Simulation summary

- SiSn (Fm-3m): PBE (remark: doubtful: it includes the strain energy of another functional's geometry) relative energy vs. the P-3m1 polymorph 99.89 meV/atom